Crystal; Space group; Functional; V/N [Å³ per atom]
In2YKI6; R3, No. 146; r²SCANh; 46.6